First-principles data

We ran r2SCAN+rVV10 on Y4TiF16 (yttrium titanium fluoride) in P2_1 and found that its shear modulus is 27 GPa and its Young's modulus is 68 GPa.
When Y2Rh3AuHg2 in P-4m2 is calculated with r2SCAN+rVV10, the shear modulus is 46 GPa and the Young's modulus is 124 GPa.
We ran DFT-r2SCAN on intermetallic Co3Ni2PdCu4 in P4/mmm and found that its shear modulus is 73 GPa and its Young's modulus is 193 GPa.
When CaMn8Fe15O32 (calcium manganese iron oxide) in P-1 is calculated with r2SCAN+U, the shear modulus is 70 GPa and the Young's modulus is 184 GPa.
We ran r2SCAN+U on Cs4Cu4MgCoAlF24 in P2/m and found that its shear modulus is 23 GPa and its Young's modulus is 58 GPa.
We ran DFT-r2SCAN on intermetallic V3Mn4Ga in Im-3m and found that its shear modulus is 79 GPa and its Young's modulus is 189 GPa.
When NbS (niobium sulfide) in Pnma is calculated with DFT-r2SCAN, the shear modulus is 79 GPa and the Young's modulus is 196 GPa.
We ran r2SCAN+rVV10 on TiSe2 (titanium selenide) in Fd-3m and found that its shear modulus is 29 GPa and its Young's modulus is 72 GPa.
In the lab, B (amorphous) shows a Young's modulus of 441 GPa. In the lab, B (β-rhombohedral (R-105), R-3m) shows a shear modulus of 203 GPa (sound velocity). We ran DFT-r2SCAN on gamma-B and found that its shear modulus is 247 GPa and its Young's modulus is 544 GPa.
We ran DFT-r2SCAN on Mn2SiN in P6_3/mmc and found that its shear modulus is 79 GPa and its Young's modulus is 191 GPa.
We ran DFT-r2SCAN on SmYMn2AlGe2Si in Amm2 and found that its shear modulus is 57 GPa and its Young's modulus is 139 GPa.
We ran DFT-r2SCAN on Cs2SnI4Cl2 in C2/m and found that its shear modulus is 5 GPa and its Young's modulus is 12 GPa.
We ran DFT-r2SCAN on intermetallic Mn3Sn in Pm-3m and found that its shear modulus is 52 GPa and its Young's modulus is 128 GPa.
When Ti9PbSi2C6 in R3m is calculated with DFT-r2SCAN, the shear modulus is 129.4 GPa and the Young's modulus is 313 GPa.
When ordered CoI0.5Br1.5 in P222_1 is calculated with r2SCAN+U, the shear modulus is 6 GPa and the Young's modulus is 14 GPa.
Experimentally, BN (P63/mmc) has a Young's modulus of 84 GPa (hexagonal, ceramic). Experimentally, BN (cubic, F-43m) has a shear modulus of 409 GPa. We ran DFT-r2SCAN on BN in P6_3/mmc and found that its shear modulus is 92 GPa and its Young's modulus is 224 GPa.